Simulation summary

At the non-spin-polarized r2SCAN+rVV10//rev-vdW-DF2 level, the reaction Al(CH3)2* + RuF5* → Al(CH3)2F* + RuF4* on RuAl(110) (remark: the same calculation in rev-vdW-DF2 missed its lab check; these minima needn't be the lowest) shows an activation barrier of the forward step, referenced to the local minimum just before the saddle point of 0.285 eV and a reverse activation barrier from the local minimum immediately after the transition state of 1.296 eV.
According to LAK on r2SCAN geometries, a Zn atom (with a share of the trapped electrons; neighbours O at 2.02, 2.06 and 2.09 Å; nearest metal Ga at 2.52 Å; 1.53 Å from the defect) at an O vacancy (charge 0; the missing O was bonded to 2 Ga and 1 Zn; nearest metals Zn at 1.5 Å, Ga at 1.6 Å, Ga at 2.5 Å, Zn at 3.0 Å and Ga at 3.3 Å) in amorphous ternary oxide containing gallium and zinc in a mole ratio of 1 to 1 (remark: such values missed their lab check; a learned potential made the glass) has a C_Q (e²qQ/h) of ⁶⁷Zn of -16.3 MHz and an asymmetry η_Q of the quadrupole coupling tensor of 0.44.